Simulation summary

HSE03 run on W₃Al₈ in C2/m, monoclinic, (1 0 0) face, 8.9 Å film finished: density of states within about 0.2 eV of the Fermi energy = 0.469 states/eV per atom
HSE run on Pd₇InGe₂ in I4/mmm, tetragonal, (1 0 0) face, 8.0 Å film (remark: doubtful) finished: density of states within about 0.2 eV of the Fermi energy = 0.211 states/eV per atom